First-principles data

We ran GGA-PBEsol on In3AlP2As2 [P3m1] (-3% uniaxial strain along [1-100]) and found that its E_strain is 6.068 meV/atom and its tension-positive uniaxial stress is -2.516 GPa.

When AlCdInTe4 [I-4] (fixed ZnInAlTe4 cell) is calculated with DD-RSH-CAM, the calculated minimum direct band gap is 2.263 eV.

When HfS2Se2V [C2/m] is calculated with rVV10, the N(E) within ~0.2 eV of EF is 0.469 states/eV per atom, the near-EF spin polarization is 83.35 %, the isotropic shear modulus μ (Hill approximation) is 23.75 GPa, the VRH Young's modulus is 59.45 GPa, the largest local magnetic moment (spin contribution) is 1.143 Bohr magnetons and the Poisson's ratio (Voigt–Reuss–Hill average) is 0.251.

We ran r²SCAN on Au2LiSi [Fm-3m] and found that its N(E) within ~0.2 eV of EF is 0.243 states/eV per atom, its ⟨vF⟩ is 10.56 10⁵ m/s, its isotropically averaged Drude plasma energy is 7.007 eV and its ρ0λ averaged over transport directions is 11.00 10⁻¹⁶ Ω m².

When ordered RbNaS0.5Te0.5 [P4mm] is calculated with r²SCAN, the cell volume per atom is 32.5 Å³/atom.

When Cs2Ga2Br5Cl [P1] is calculated with GGA-PBEsol, the formation energy per atom is -1.41 eV atom⁻¹.

We ran r²SCAN on PbPdPt [C2/m] and found that its N(E) within ~0.2 eV of EF is 0.361 states/eV per atom.

When AgHfZn2 [F-43m] is calculated with rSCAN, the N(E) within ~0.2 eV of EF is 0.332 states/eV per atom and the ⟨vF⟩ is 7.277 10⁵ m/s.

We ran PET-MAD-S 1.6 (machine-learned potential) on GaIr2LaTi [I-4m2] and found that its stiffness matrix element C44 is 23.62 GPa, its Poisson's ratio (Voigt–Reuss–Hill average) is 0.404, its isotropic aggregate VP is 3.837 km/s, its polycrystalline shear wave velocity is 1.543 km/s and its Debye characteristic temperature from elastic data is 193.9 K.

When Li2LaBiSe4 [P2/m] is calculated with PET-MAD-S 1.6+D3(BJ) (machine-learned potential), the isotropic shear modulus μ (Hill approximation) is 23.53 GPa, the VRH Young's modulus is 59.52 GPa, the Poisson's ratio (Voigt–Reuss–Hill average) is 0.265, the isotropic aggregate VP is 3.564 km/s, the polycrystalline shear wave velocity is 2.016 km/s and the Debye characteristic temperature from elastic data is 230.5 K.

We ran r²SCAN on LaYO4 [P1] (+1.5% biaxial strain in the (010) plane) and found that its cell volume per atom is 14.4 Å³/atom.

We ran LDA on BiF6Sb [Amm2] (remark: doubtful: it includes the strain energy of another functional's geometry) and found that its formation energy per atom is -2.57 eV atom⁻¹.

We ran r²SCAN on AlNb2Zr [P4/mmm] and found that its bulk resistivity at room temperature is 47.7 μΩ-cm.

When Br6HfRu [P-31m] is calculated with vdW-DF (remark: doubtful), the average electron effective mass is 2.20 m_0.

When NbRuRhAl [I-4m2] is calculated with GGA-PBEsol, the formation energy per atom is -0.63 eV atom⁻¹.

We ran MS2 on Ta2TiW [Fm-3m] and found that its calculated VBM–CBM gap is 0.00 eV.